| formula | symmetry | case | theory | remark | result |
|---|---|---|---|---|---|
| tetragonal GeO₂ | - | As_Ge–Va_Ge, charge -2, spin 1/2, about C1 symmetry, nucleus: O with 3 Ge at 1.87 to 1.92 Å, 2.65 Å from the atom with the most spin | hybrid DFT (HSE06) | - | a_iso(¹⁷O) -4.30 MHz; anisotropic part b of the ¹⁷O hyperfine interaction (A∥ = a_iso + 2b) -3.85 MHz; oxygen-17 quadrupole coupling constant (QCC) 7.63 MHz; η_EFG 0.13; Voronoi spin population of the atom 0.018 electrons; atomic s spin population ρ_s (PAW sphere) 0.001 electrons |
| Si(111):Cl (1 Cl on each outermost Si) | - | one impact of a neutral 25 eV Ar atom, vertical incidence, aimed 0.1 Å from the highest Si, line passing 0.10 Å from an Cl at z = +2.1 Å and 0.10 Å from an Si at z = 0 (z up from the top), slab 0 K, depth below the host's top atom, negative above | r2SCAN molecular dynamics | one trajectory, not a mean | instantaneous projectile kinetic energy (t = 68.8 fs) 0.93 eV; instantaneous projectile kinetic energy (t = 97.2 fs) 0.93 eV; instantaneous projectile kinetic energy (t = 128.1 fs) 0.92 eV |
| reaction Ir(MeCp)(cod)* → Ir(cyclo[C(CH2)CHCHCHCH])(cod)* + H* on Ir(111) precovered with 5.6 CO per nm² | - | 1.61 nm² cell, cod: 1,5-cyclooctadiene | rev-vdW-DF2 | - | transition-state C–H bond length for the bond being broken 1.47 Å; modulus of the imaginary harmonic frequency of the transition structure on a rigid slab 848 1/cm; net Bader charge of the adsorbate at the transition state 0.48 e; zero-point energy correction to the forward activation energy -0.15 eV |
| intermediate formed in water when H₂O₂ oxidises the Si-Si bond of Si(SiH₃)₂(OH)-SiH₃ (cluster model of Si) | - | 4 further explicit waters, etchant at 1 mol/L, multistep oxidation; at this point: adduct | ωB97M-V/SMD//B3LYP-D4 | - | Si(central)–Si(leaving) Wiberg index 0.89; charge of the central Si in Knizia's intrinsic atomic orbital scheme 0.69 e; q_IAO(leaving Si) 0.30 e |
| amorphous In-Ga mixed oxide with a molar In-to-Ga ratio of 2:1 | - | O atom (bonded to 4 In; 3.42 Å from the defect) at interstitial H (charge -1; as a hydroxyl; nearest metals In at 2.5 Å, In at 2.7 Å, In at 2.7 Å, In at 2.7 Å and In at 2.8 Å) | DFT (r2SCAN) | such values missed their lab check; a learned potential made the glass; metals trap two of the electrons, and in HSE06 such forms are almost never as stable as charge +1; includes a lasting rearrangement of the glass | ¹⁷O quadrupolar coupling constant C_Q 2.37 MHz; quadrupolar asymmetry 0.49 |
| clean AlAs(110) | - | reaction Ga(C2H5)3(g) → Ga(C2H5)2* + C2H5* (dissociative adsorption; Ga(C2H5)2 goes to the As atom and C2H5 to the Al atom) at two bonded surface atoms (bare Al and bare As), 1.36 nm² cell | ωB97M-V//r2SCAN+rVV10 | not checked against measurements | E_ads before reaction (negative = bound) -1.57 eV; E(product) − E(separated reactants) -2.01 eV |
| reactant complex of the gas-phase protolysis Rh(C2H4)2Cp + CH3C(O)OH → Rh(CH3C(O)O)(C2H4)2 + CpH | - | calculated as a singlet | PBE0-D3(BJ)//ωB97X-D3(BJ) | not checked against measurements | enthalpy at 298 K with respect to the infinitely separated reactants -34.5 kJ/mol |
| reaction SiH₃CH₃* → CH₃* + SiH₃* on Si-terminated NiSi₂(111) precovered with 5.2 CH₂CHCH₂ per nm² | - | 1.15 nm² of surface per periodic cell | rev-vdW-DF2 | this method missed its lab check on clean surfaces' barriers; the layer has a lower arrangement that the search missed; the barrier may be too high, as the path starts above the reactants' lowest state; the layer rearranges into a higher form than its reference, and a lower one may exist; the search may have missed a lower arrangement of the layer | transition-state energy relative to the gas-phase reactant 3.03 eV |
| NbC | Fm3̄m | vacancy-mediated Mn diffusion, C sublattice, paired with V_C, rich limits at the elemental references or the onset of spontaneous vacancy formation, other compounds not considered | DFT (r2SCAN) | this method missed its lab check; diffusion in real samples may be far faster | activation energy for diffusion including vacancy formation in the niobium-rich limit 1.88 eV; activation energy for diffusion including vacancy formation in the carbon-rich limit 1.95 eV |
| 3C-SiC | - | Va_C–Hᵢ, 3C polytype, charge +1, Cs but nearly C2v symmetry, local vibrational mode: the highest of 2, mainly a stretch of Si-H | DFT (r2SCAN) | rough, as the stretch pulls hard on its neighbours | harmonic frequency shift on replacing the defect's hydrogen with deuterium -402.9 1/cm; ratio of harmonic wavenumbers before and after replacing the H atom in the defect with deuterium 1.362 |
| clean TiN(100) surface | - | surface Ti atom (bonded to 5 N, and to C of the adsorbate; 0.1 Å above the adsorbate-free surface's top heavy atom) beside intact adsorbed CH3, adsorbed at a surface density of 0.86 × 10¹⁴ per cm² | PBEsol ΔSCF on r2SCAN+rVV10 geometries | its lab check passed, but had no case like this; its calibration, in a metal, may not carry over | Ti 2p3/2 core-level binding energy relative to E_F (calibrated against one experimental peak) 455.03 eV |
| amorphous Ga-Zn mixed oxide with a molar Ga-to-Zn ratio of 1:5 | - | Zn atom (bonded to 4 O at 1.90 to 2.14 Å), defect-free, melt-quenched sample 6 | LAK on r2SCAN geometries | such values missed their lab check; a learned potential made the glass | ⁶⁷Zn NMR quadrupolar coupling parameter C_Q 25.4 MHz |
| MoO₂Br₂(ads) → MoO₂Br(ads) + Br(ads) on MoSi₂(112) (tetragonal, Si termination, Cl precoverage 8.1 nm⁻²) | - | 1.24 nm² of surface per periodic cell | r2SCAN+rVV10//rev-vdW-DF2 | the same calculation in rev-vdW-DF2 missed its lab check on clean surfaces' barriers; the layer has a lower arrangement that the search missed; the barrier may be far too high, as the path may not begin at the reactant's lowest pose; the saddle has no imaginary mode on a rigid slab; the surface itself rearranges; the layer rearranges into a higher form than its reference, and a lower one may exist; may include a further rebuilding of the surface | transition-state energy relative to the gas-phase reactant 0.65 eV |
| Hf/Ni(100), single adatom at a close-packed step | - | - | transition-state theory on r2SCAN+rVV10 with RPBE's prefactor | this method missed its lab check on barriers; the adatom is metastable, as it's lower once it enters or rearranges the surface | Γ_edge per path for hops along the step foot at 25 °C 2.5e+06 s⁻¹; Γ_edge per path for hops along the step foot at 100 °C 3.8e+07 s⁻¹; Γ_edge per path for hops along the step foot at 250 °C 8.4e+08 s⁻¹; Γ_edge per path for hops along the step foot at 400 °C 4.7e+09 s⁻¹ |
| IGZO | P2/m | Tc dopant on a Ga site, Ga and Zn ordered in rows, charge 0, spin 2, about Cs symmetry, nucleus: Ga with 5 O at 1.84 to 2.23 Å, 3.41 Å from the atom with the most spin, mean of 2 alike | DD-PBE0 on HSE06 geometries | the isotropic part lacks core polarization | ⁶⁹Ga isotropic hyperfine coupling 29.9 MHz; anisotropic part (A∥ − a_iso)/2 of the ⁶⁹Ga hyperfine interaction 1.24 MHz |
| amorphous oxide with a metal composition of In:Ga:Zn = 3:1:1 | - | In atom (neighbours O at 2.09, 2.11, 2.12, 2.16, 2.19 and 2.29 Å; nearest metal Zn at 3.25 Å; 2.58 Å from the defect) at interstitial H (charge +1; as a hydroxyl; nearest metals In at 2.6 Å, In at 2.6 Å, In at 2.6 Å, Ga at 2.7 Å and In at 2.8 Å) | HSE06 ΔSCF on r2SCAN geometries | not checked against measurements; a learned potential made the glass; includes a lasting rearrangement of the glass; without the cell's charged background, about 0.2 eV higher per unit of positive charge | In 3d core-level shift (CLS) from the mean In binding energy in the pristine film 0.05 eV |
| hydroxylated monoclinic HfO2(-111), with 2.3 terminal OH and 2.3 bridging OH per nm² | - | band of the bend of OH bonded to two Hf (the 3rd highest in wavenumber of 3 such; one mode per cell) at the reacting site after the step O-H* + Si2Cl6 → O-Si(SiCl3)Cl2* + HCl (SiCl3 = trichlorosilyl), 1.3 nm² cell | DFT-PBEsol | such values missed their lab check in r2SCAN+rVV10; the product may have lower forms; less sure, as it couples to atoms that were held | ω_harm 940 1/cm |
| threefold-coordinated Si atom with one dangling bond and three Si neighbours, near the interface between HfO₂ and Si(001) | - | 0.6 Å into the Si from interface 1, the upper (001) face of Si against HfO2, total charge 0, reaction: Si-F + H2O → Si-OH + HF | hybrid DFT (HSE06) | one path at one site in one model; the bonds that change differ from those named; an end point may not be fully relaxed; more than one step, with one saddle converged; the path dips below its end; not checked against measurements | reverse energy barrier 0.42 eV |
| ordered In₀.₅Ga₀.₅As | - | recoiling As atom, CuAu-ordered zinc blende, struck atom bonded to 2 Ga and 2 In, 144-atom supercell at 0 K, kick along [1 -0.03 0.14], 47° off the nearest bond, aimed 1.8 Å wide of the Ga atom 4.5 Å ahead, single trajectory following a 11.9 eV recoil | r2SCAN molecular dynamics | - | time of maximum potential energy 228.5 fs; PKA displacement at the potential energy maximum 4.21 Å; shortest As-As interatomic distance in the supercell during the trajectory 2.18 Å; As–Ga distance of closest approach in the simulation cell 2.01 Å; As–In distance of closest approach in the simulation cell 2.32 Å; shortest Ga-Ga interatomic distance in the supercell during the trajectory 3.37 Å |
| gas-phase oxidative addition MoHCp(CO)2 + CH4 → MoH2(CH3)Cp(CO)2 | - | - | PW6B95-D3(BJ)//ωB97X-D3(BJ) | the same calculation in ωB97M-V missed its lab check on transition metals' reaction enthalpies; the path may end in a higher isomer of the product | enthalpy change of the reaction at 298 K 0.1 kJ/mol |
| the reaction Cu(hfac)(cod)* + H* → Cu(cod)* + Hhfac* on Al/Cu-terminated θ-CuAl2(101) | - | Hhfac: hexafluoroacetylacetone (enol), cod: 1,5-cyclooctadiene, hfac: hexafluoroacetylacetonate | r2SCAN+rVV10//rev-vdW-DF2 | the same calculation in rev-vdW-DF2 missed its lab check; the saddle is only one stage's, and another may be higher; a lower path, on which other bonds change too, may exist; a much lower path may exist; DFT didn't follow the whole path | reaction barrier referenced to the separately adsorbed reactants 2.72 eV |
| 2H-MoTe₂ (space group P63/mmc) with Ta replacing 2% of the Mo atoms (2.6×10²⁰ cm⁻³) | - | non-SOC calculation, bulk layered phase, ordered array of charge-neutral dopants, undoped lattice constants from r2SCAN+rVV10 | LAK on r2SCAN+rVV10 geometries | not checked against measurements | impurity scattering potential for holes (rms matrix element times cell volume) at q = 1.08 Å⁻¹ and 0.10 eV from the valence band edge 31 eV Å³ |
| diamond-cubic Ge | Fd-3m | Pt on Ge's site, at the measured lattice, charge +1, spin 1/2, about C3v symmetry, nucleus: Pt with 4 Ge at 2.41 Å, part of the defect and with the most spin | r2SCAN on HSE06 geometries | transition-metal guests' couplings missed their lab check; sensitive to the k-mesh; rough, as it's sensitive to the k-mesh; the orbital term is left out, and may be large; in a test radical the isotropic part was over 25% off the all-electron value | anisotropic ¹⁹⁵Pt hyperfine coupling constant b (A∥ = a + 2b) 239 MHz |
| bare (101̄0) facet of hexagonal wurtzite ZnO | - | surface Zn atom (bonded to 3 O, and to O of the adsorbate; 0.1 Å above the adsorbate-free surface's top heavy atom) beside intact adsorbed HCOOH, adsorbed at a surface density of 0.75 × 10¹⁴ per cm² | HSE06 ΔSCF on r2SCAN+rVV10 geometries | at best metastable, as a reacted form is lower | ΔBE(Zn 2p3/2) vs. the substrate peak 0.08 eV |
| zinc-blende AlP | F4̄3m | Nb_Al defect | DD-RSH-CAM | - | zero-phonon line for electron capture in charge state +1 1.44 eV; Franck-Condon shift d_FC for capture of an electron by a center of charge +1 0.19 eV; average phonon energy ⟨ħω⟩ for electron trapping at a defect of charge +1 47 meV; lower bound on the Huang–Rhys factor S for electron capture in charge state +1 4.0; classical barrier for nonradiative electron capture in the +1 charge state 2.10 eV; PL band maximum ħω_max for radiative capture of a CBM electron in charge state +1 1.25 eV |
| amorphous In-Ga-Zn oxide (In:Ga:Zn = 3:2:1) | - | O atom (bonded to 2 In and 2 Ga at 1.87 to 2.46 Å), defect-free, quenched sample 3 | r2SCAN with semicore states | such values missed their lab check; a learned potential made the glass; the sign means little, as η is near 1 | ¹⁷O quadrupolar coupling constant C_Q 3.41 MHz |
| gaseous ZrF4(PMe3) | - | name: tetrafluoro(trimethylphosphine)zirconium | G0W0@ωB97X-D3(BJ)//ωB97X-D3(BJ) | not checked against measurements | ionisation energy of occupied level 1, counted from the highest, degenerate levels grouped 10.1 eV; ionisation energy of occupied level 2, counted from the highest, degenerate levels grouped 12.8 eV; ionisation energy of occupied level 3, counted from the highest, degenerate levels grouped 13.8 eV; ionisation energy of occupied level 4, counted from the highest, degenerate levels grouped 14.2 eV; ionisation energy of occupied level 5, counted from the highest, degenerate levels grouped 14.6 eV; ionisation energy of occupied level 6, counted from the highest, degenerate levels grouped 14.7 eV |
| amorphous In-Ga-Zn oxide (In:Ga:Zn = 1:3:6) | - | O atom (bonded to 1 In and 3 Zn; 3.65 Å from the defect) at an O vacancy with one H 2.3 Å away (charge -1; as H on metal; the missing O was bonded to 1 Ga and 3 Zn; the metals nearest to the vacant site are Ga at 1.5 Å, Zn at 1.7 Å, Zn at 1.7 Å, Zn at 2.6 Å and In at 3.4 Å) | DFT (r2SCAN) | such values missed their lab check; a learned potential made the glass; metals trap two of the electrons, and in HSE06 such forms are almost never as stable as charge +1 | ¹⁷O quadrupolar coupling constant C_Q -2.31 MHz; quadrupolar asymmetry 0.06 |
| clean m-ZrO₂ (001) surface | - | etch step *Zr + *OH + HCl(g) → *Zr-Cl + H2O(g) (HCl turning OH into H2O; once the site has reacted with 1 HCl), computational cell spanning 1.07 nm² in the surface plane | HSE06-D3(BJ)//r2SCAN+rVV10 | not checked against measurements; a higher saddle may lie on the way; a lower path may exist; includes a rearrangement after desorption; the reference surface relaxed to a lower form; the surface is metastable, as it has a lower form | maximum energy increase from any state to any later state along the reaction path, counting desorption 0.51 eV |
| α-cristobalite SiO₂ (101) slab, NH₂ coverage 4.9 nm⁻² | - | etch step (*O)3Si(NH2) + HF(g) + H2O(g) → (*O)2SiF(NH2) + *OH + H2O(g) (HF breaking the Si-O back bond, with H2O as the proton's relay), computational cell spanning 1.63 nm² in the surface plane | HSE06-D3(BJ)//r2SCAN+rVV10 with a ωB97M-V cluster correction | not checked against measurements; a better way to the gas may need less; the surface is metastable, as it has a lower form | energy required to desorb the volatile reaction product 0.63 eV |
| Ge–O scission of Ge(OH)F₂–OSiH₃ (cluster model of SiGe oxide) by H₂O₂ in aqueous solution, O–O bond conserved | - | plus 3 explicit H2O, etchant conc. 1 M, proceeding associatively | ωB97M-V/C-PCM//B3LYP-D4 | this method missed its lab check | relative Gibbs energy of the pre-reactive complex (25 °C, separated reactants as zero) 26.8 kJ/mol; Gibbs energy change from the separated reactants to the first intermediate (adduct) at 25 °C 11.9 kJ/mol; G(INT2, adduct) − G(separated reactants) at 25 °C 19.6 kJ/mol; ΔG(TS3, Ge–O formation) vs. separated reactants at 25 °C 31.5 kJ/mol; Gibbs free energy of the third intermediate (adduct) relative to the separated reactants at 25 °C 18.8 kJ/mol; ΔG‡ of TS4 (H transfer) measured from the separated reactants at 25 °C 23.5 kJ/mol |
| Al(CH₃)Cl₂(ads) on Rh(100) | - | - | r2SCAN+rVV10//rev-vdW-DF2 | the same calculation in rev-vdW-DF2 missed its lab check; some starts fell apart, so it may be short-lived | energy of adsorption (negative = exothermic) -2.74 eV; reaction energy to form it from solid aluminum and gaseous CH₄, HCl and H₂ -4.28 eV |